Calculated properties

ZrSnSi₂O₈ [No. 8]
functional: SevenNet-l3i5 (machine-learned potential)
remark: doubtful: the cell and its end members may not have kept one structure
E_mix (ref. ZrSi₃O₈ and ZrSn₃O₈, both Fmm2): -6.106 meV atom⁻¹

ZrSn₂SiO₈ [No. 8]
functional: r2SCAN meta-GGA
remark: doubtful: it includes the strain energy of another functional's geometry
E_mix (ref. ZrSi₃O₈ and ZrSn₃O₈, both Fmm2): 8.805 meV atom⁻¹